Zn₂Rh₂Th in I4/mmm
functional: GGA-PBE
net magnetization: 0.00 μB per atom

Fe2NiBe3 in P63/mmc
functional: r²SCAN
net magnetization: 0.88 μB per atom

CuCsF₆ in Pnnm
functional: r²SCAN
net magnetization: 0.00 μB per atom

LaMnTeO6 in C2/c
functional: r²SCAN
net magnetization: 0.00 μB per atom

Pd₂MnF₆ in R3
functional: HSE
net magnetization: 0.56 μB per atom

Tl3HgNbO5 in Cm
functional: r2SCAN+rVV10
net magnetization: 0.00 μB per atom

LuSCl in Pmmn
functional: rev-vdW-DF2
net magnetization: 0.00 μB per atom

Y₅C₈Cl₂ in C2/m
functional: GGA-PBE
net magnetization: 0.00 μB per atom

2H-barium manganite in P6₃/mmc
functional: r2SCAN+rVV10
net magnetization: 0.00 μB per atom

AgF2 in P41212
functional: HSE
net magnetization: 0.00 μB per atom

Ga₄TlAsP₄ in P1
functional: r2SCAN+rVV10
net magnetization: 0.00 μB per atom

IrSrAs in P2₁3
functional: GGA-PBE
net magnetization: 0.00 μB per atom